First-principles data

When the cadmium mercury zinc telluride CdHg4Zn3Te8 (P3m1) is calculated with GGA-PBEsol, the atomic volume is 32 Å^3/atom.